With DFT-HSE06, we obtain for an As vacancy near the Al2O3/In-terminated InAs(001) interface (2.0 Å from interface 1 into the InAs, whose upper (001) face is cation-terminated and abuts Al2O3) (remark: one site in one model; one charge is only metastable; includes a wider rearrangement of the stack; this method missed its lab check) a Fermi level position above the InAs VBM where the stable charge state changes between -2 and -3 of 1.13 eV.